Simulation summary

Crystal	Symmetry	System	Functional	Remark	Result
4H-SiC	P63mc	N on C's site next to P on C's site, 4H polytype, charge +1, spin 1/2, on the hexagonal site of C and the hexagonal site of C, about C1 symmetry, nucleus: P with 4 Si at 2.15 to 2.20 Å, part of the defect, 2.2 Å from the atom with the most spin	DD-PBE0 on HSE06 geometries	sensitive to the k-mesh; the isotropic part lacks core polarization	isotropic ³¹P hyperfine coupling a 112 MHz; axial ³¹P hyperfine coupling b (A∥ = a + 2b) 3.29 MHz
cubic nickel diphosphide	-	r2SCAN lattice parameters and atomic positions	r²SCAN + Boltzmann transport with a constant mean free path	this method missed its lab check; its Fermi surface is small, so slight doping could change this greatly; it has a gap, or nearly one, in some functional, so may be no metal	ordinary weak-field Hall coefficient at 295 K (negative if electron-like) 236 ×10⁻¹⁰ m³/C
orthorhombic antipolar Hf0.5Zr0.5O2 (space group No. 61, Pbca) containing tin on 12.5% of its cation sites	-	zero external stress, random alloy modelled by one Hf14Zr14Sn4O64 SQS	r²SCAN+rVV10	-	effective coordination number of O 3.5; mean bond length of O 2.138 Å
B substituting for Si at the coincidence interface of Si-terminated NiSi2(111) with Ti-terminated TiN(111)	-	one solute atom per 0.88 nm², matched at 7:12 surface cells, rotated by 10.9°, TiN strained by -2.8% and -2.8%	DFT (r2SCAN)	this method missed its lab check; an idealized interface, with no sites tried inside the TiN; the conductor would break within itself first	Rice-Wang change in the work of separation per solute atom (negative if embrittling) (solute on the NiSi2 fracture surface) 0.61 eV; change in the work of separation per area (solute on the NiSi2 fracture surface) 0.11 J/m²
gaseous Te(SiMe3)Cl⁻	-	doublet, anion of: chloro(trimethylsilyl)tellurium	ωB97X-D3(BJ)	-	zero-point energy 3.067 eV
amorphous ternary oxide containing indium and zinc in a mole ratio of 1 to 5	-	O atom (bonded to 1 In and 4 Zn; to 1 In and 3 Zn without the defect; 3.99 Å from the defect) at interstitial H (charge -1; as H on metal; nearest metals Zn at 1.6 Å, Zn at 1.9 Å, Zn at 2.4 Å, Zn at 2.4 Å and Zn at 2.9 Å)	DFT (r2SCAN)	not checked against measurements; a learned potential made the glass; usually not the lowest form at this charge; without the cell's charged background, about 0.2 eV higher per unit of positive charge; with the core hole its sign may differ	initial-state O 1s binding-energy shift (relative to its element's mean in the defect-free film) -0.06 eV; initial-state O 1s binding-energy shift (relative to the same atom without the defect) -0.14 eV
Cu(111) (clean surface)	-	RuO4 adsorbed on a full inhibitor layer of butylphosphonic acid (bound by BuPO3H2 → PC4H10O3* + ½ H2; 5.4 per nm²), less one molecule per cell,, A = 1.48 nm², P = 10 Pa	transition-state theory on r²SCAN+rVV10	not checked against measurements; it binds more strongly between the inhibitors; the adsorbed precursor is ionized, so this holds only at about one per cell; the reference layer relaxed to a lower form; with estimated vibrations	log10 of the equilibrium fractional coverage by the intact molecule, ignoring reactions (250 °C) -3.8
zinc-blende aluminium arsenide	-	H-on-As substitution, neutral, off-site H, vacancy–interstitial-like, defect concentration 1×10²⁰ cm⁻³	r²SCAN + T-matrix and Boltzmann transport	this method missed its lab check	lattice thermal conductivity at 200 K 36.0 W/(m K); lattice thermal conductivity at 400 K 22.6 W/(m K); lattice thermal conductivity at 600 K 17.2 W/(m K)
hydroxylated HfO2 (monoclinic) (-111), 2.3 terminal + 2.3 bridging OH/nm^2	-	reaction O-Hf(C5H5)(NMe2)2* + O3 → O-Hf(C5H5)(NMe2)(NMeCH2-OOOH)* (oxidant's insertion; following O-H* + HfCp(NMe2)3 → O-Hf(C5H5)(NMe2)2* + HNMe2; the grafted Hf is bonded to two O of the surface), surface supercell of 1.31 nm²	r²SCAN+rVV10	not checked against measurements; an electron probably moves on adsorption; the surface has already gained unpaired spins	adsorption energy before reaction (negative if bound) -1.42 eV
Cu2O(100) with 5.6 bridging OH per nm² (a model of copper's native oxide)	-	reaction O-H* + SiMe3(NMe2) → O-SiMe3* + HNMe2 (SiMe3(NMe2) = (dimethylamino)trimethylsilane), 1.43 nm² cell	optB88-vdW//r²SCAN+rVV10	not checked against measurements	reaction energy (from the separated reactants to the adsorbed products) -1.79 eV; reaction energy (from the separated reactants to the separated products) -1.04 eV; desorption energy of the gaseous product 0.75 eV
hexagonal La2O3	P-3m1	N on O's site next to a vacancy of O, charge -1, on the O site with 6 La at 2.73 Å and the O site with 4 La at 2.37 to 2.45 Å, atom: N with 4 La at 2.33 to 2.39 Å and 3 O at 2.97 Å, part of the defect	r²SCAN ΔSCF	such values missed their lab check	core-level N 1s binding-energy shift (relative to N on O's site at charge -1) -0.06 eV; initial-state part of the N 1s shift (relative to N on O's site at charge -1) 0.00 eV; final-state (screening) part of the N 1s shift (relative to N on O's site at charge -1) -0.06 eV
β-Si3N4(0001) surface with OH and NH densities of 6.0 and 6.0 nm⁻², respectively	-	reaction O-H* + Hf(OiPr)4 → O-Hf(OiPr)3* + iPrOH (Hf(OiPr)4 = tetraisopropoxohafnium), supercell area of 1.50 nm²	optB88-vdW//r²SCAN+rVV10	r2SCAN+rVV10 missed its lab check on barriers; the slab has a lower form	activation barrier (from the adsorbed state) 0.39 eV; transition-state energy (relative to the separated reactants) -1.47 eV
diamond cubic elemental silicon	-	substitutional Ga dopant next to a substitutional Sn dopant, charge 0, spin 1/2, about C3v symmetry, nucleus: Si with 4 Si at 2.35 to 2.36 Å, 5.94 Å from the atom with the most spin, mean of 3 alike	hybrid DFT (HSE06)	probably depends on the cell's size; the isotropic part lacks core polarization	principal ²⁹Si hyperfine value (smallest in size) -1.17 MHz; principal ²⁹Si hyperfine value (middle in size) -1.44 MHz; principal ²⁹Si hyperfine value (largest in size) -6.66 MHz
BrF3 adsorbate on a hydroxylated α-Al2O3(0001) surface with a bridging OH coverage of 15.3 per nm²	-	molecular adsorption, coverage 0.73 nm⁻²	r²SCAN+rVV10	-	deformation energy of the surface 0.40 eV; deformation energy of the adsorbate 0.19 eV; interaction energy of the deformed adsorbate and surface -2.12 eV; nonlocal dispersion term of the adsorption energy -0.25 eV; zero-point energy change on adsorption 0.02 eV; highest harmonic wavenumber of the adsorbate 573 cm-1
reaction AlH2(acac)* → AlH2* + acac* on Al-terminated RuAl(100)	-	acac: acetylacetonate	r²SCAN+rVV10//rev-vdW-DF2	this method puts whole depositions too far uphill	reaction energy (each species adsorbed separately) 1.45 eV
amorphous phase of In-Ga-Zn-O with 3:2:1 cation stoichiometry	-	Ga atom (bonded to 4 O; 3.85 Å from the defect) at an O vacancy (charge 0; the missing O was bonded to 2 In and 2 Ga; nearest metals In at 1.9 Å, Ga at 2.2 Å, In at 2.3 Å, Ga at 2.4 Å and In at 2.9 Å)	LAK on r²SCAN geometries	such values missed their lab check; a learned potential made the glass; the sign means little, as η is near 1	quadrupole coupling C_Q of ⁷¹Ga -15.3 MHz
atomic H adsorbed on fluorinated bixbyite Y2O3(111), with 3.1 bridging F per nm²	-	0.52/nm² coverage	HSE06-D3//r²SCAN+rVV10	not checked against measurements	adsorption energy (negative if bound) -1.27 eV; adsorption energy (against half a free H2 molecule) 1.00 eV
aqueous-phase reaction H2O + SiF3(N(SiH3)2) → SiF3(OH) + SiH3(NHSiH3)	-	undissociated solutes at 1 mol L⁻¹ in pure water, no explicit solvent molecules	ωB97M-V/C-PCM//B3LYP-D4	checked against only a few measurements	Gibbs energy of reaction at 25 °C -42.2 kJ/mol
an extra Cu atom in amorphous SiO2	-	charge +2, mean over cells' lowest sites	DFT (r2SCAN)	a learned potential made the glass	Bader charge of Cu 1.27 e; net spin moment 1 μB
amorphous SiO2 on an amorphous InGaZnO4 substrate	-	Si atom (bonded to 4 O at 1.59 to 1.63 Å; 2.7 Å from the defect's centre; 2.2 Å into the amorphous SiO2 from the interface) at an O vacancy (charge +2; 3.0 Å into the amorphous SiO2 from the interface) in a stack	r²SCAN ΔSCF on HSE06 geometries	atoms' shifts narrowly missed their lab check; one small model of the interface; includes a wider rearrangement of the stack; atoms move off their sites; the frozen core made Si's shifts 12% too large in test molecules; not converged with the cell's size	core-level Si 2p binding-energy shift (relative to the mean line inside the amorphous SiO2 without the defect) 0.78 eV
polar o-ZrO2 with 3.12% of the cations replaced by Mg and 1.56% of the O sites left vacant as compensation	-	in-plane cell vectors of the polar phase's (001) plane scaled by 0% biaxial strain, own orientation of lowest energy, one special quasi-random Zr31MgO63 cell	DFT (r2SCAN)	not checked against measurements	shortest edge of the pseudocubic cell 5.070 Å; middle edge of the pseudocubic cell 5.107 Å; longest edge of the pseudocubic cell 5.277 Å
tantalum metal (Ta)	Im-3m	interstitial F, most favorable site, F 6-fold coordinated to Ta, μ_F referenced to HF consumed and H2 formed	r²SCAN+rVV10 on rescaled r²SCAN geometries	not checked against measurements	solution energy (without zero-point energy) 0.88 eV; solution energy (with zero-point energy from r2SCAN) 0.82 eV
I–Os pair (neutral atoms, isolated)	-	spin-polarized (unrestricted), lowest state found	scalar-relativistic r²SCAN	-	net number of unpaired spins (1.6 Å apart) 3; net number of unpaired spins (1.8 Å apart) 3; net number of unpaired spins (2 Å apart) 3; net number of unpaired spins (2.2 Å apart) 3; net number of unpaired spins (2.4 Å apart) 3
indium gallium zinc oxide (InGaZnO4)	P2/m	Sn-on-In substitution next to an O self-interstitial, Ga and Zn ordered in rows, charge +1, on the In site with 6 O at 2.15 to 2.21 Å and the O site with 1 Ga at 1.94 Å and 3 In at 2.21 to 2.23 Å, atom: O with 1 O at 1.45 Å, 1 Ga at 1.91 Å and 1 In at 2.18 Å, part of the defect	DFT (r2SCAN)	-	Bader charge of O (ground state) -0.68 e